With r2SCAN, we obtain for Be49C17N10 (R3m) a formation energy of -0.54 eV/atom.
With r2SCAN, we obtain for the iridium indium lead boride Ir6In2PbB3 (P-62m, no. 189) a formation energy of -0.21 eV/atom.
Calculations on Na4Li2(O2)(SO4)2 (I4/mmm, no. 139) with r2SCAN yield a formation energy of -1.82 eV/atom.
Calculations on the rubidium lutetium scandium telluride Rb3Lu2Sc7Te12 (C2/m, no. 12) with r2SCAN+rVV10 yield a formation energy of -1.43 eV/atom.